Calculations on *RuCl(CO)₃ + *AlH₃Cl → *RuHCl(CO)₃ + *AlH₂Cl on Al-terminated RuAl(100) with harmonic transition-state theory on rev-vdW-DF2 (remark: this method missed its lab check on barriers; only an estimate, as no saddle converged) yield a base-10 logarithm of the per-site forward rate constant in s⁻¹ at 200 °C and unit coverages of 3.0, a base-10 logarithm of the per-site forward rate constant in s⁻¹ at 300 °C and unit coverages of 5.1, a base-10 logarithm of the per-site forward rate constant in s⁻¹ at 400 °C and unit coverages of 6.6 and a 300 °C reverse rate constant per site at unit coverages, log10(k/s⁻¹) of 9.6. With harmonic transition-state theory on rev-vdW-DF2, we obtain for cleavage of iodine from surface-bound WI₃, with WI₂ and I both staying adsorbed, on tetragonal WSi₂(112) terminated by silicon (remark: this method missed its lab check on barriers) a log10 kf(200 °C) in s⁻¹ of 11.6, a log10 kf(300 °C) in s⁻¹ of 11.7, a log10 kf(400 °C) in s⁻¹ of 11.8 and a 300 °C reverse rate constant per site at unit coverages, log10(k/s⁻¹) of 10.3.